Computed values

HfO2 (amorphous, 6.7 surface F per nm²), MoO2Cl2 adsorbed on a full inhibitor layer of butanethiol (bound by BuSH + F* → C4H9S* + HF; 4.2 per nm²), supercell area of 1.19 nm² by rev-vdW-DF2//r2SCAN+rVV10 (remark: not checked against measurements; one patch of a glass that a learned potential made; the slab has a lower form) => molecular adsorption energy (negative if bound) -0.85 eV
Ru(0001) with 1 ML of H in fcc hollow sites, reaction RuCp2 → C10H9Ru* + H* (by C-H scission; RuCp2 = bis(cyclopentadienyl)ruthenium), supercell area of 1.01 nm² by RPBE//r2SCAN+rVV10 (remark: not checked against measurements) => reaction energy (from the separated reactants to the adsorbed products, with the surface annealed) 2.13 eV